{"compound": "GaSbP (P fraction 0.378)", "space_group": "F-43m", "system": "random substitutional alloy", "method": "r2SCAN+rVV10", "formation enthalpy [eV atom⁻¹]": -0.27}
{"compound": "trigonal Ca2GeI6", "space_group": "P-31m", "method": "r2SCAN+rVV10", "formation enthalpy [eV atom⁻¹]": -1.33}
{"compound": "InAlAs2", "space_group": "R3m", "method": "r2SCAN+rVV10", "formation enthalpy [eV atom⁻¹]": -0.46}
{"compound": "tetragonal ordered Ge0.5Si0.5S2", "space_group": "I-4", "method": "DFT (r2SCAN)", "formation enthalpy [eV atom⁻¹]": -0.57}
{"compound": "rhombohedral BaCaPdAl", "space_group": "R3m", "method": "r2SCAN+rVV10", "formation enthalpy [eV atom⁻¹]": -0.44}
{"compound": "Cu2GeSe0.733S2.267", "space_group": "Imm2", "system": "random substitutional alloy", "method": "DFT (r2SCAN)", "formation enthalpy [eV atom⁻¹]": -0.38}
{"compound": "Ru0.75Ti0.25O2", "space_group": "P4_2/mnm", "system": "random substitutional alloy", "method": "DFT (r2SCAN)", "formation enthalpy [eV atom⁻¹]": -1.70}
{"compound": "Cd0.95Sn0.05Se", "space_group": "P6_3mc", "system": "random substitutional alloy", "method": "r2SCAN+rVV10", "formation enthalpy [eV atom⁻¹]": -0.69}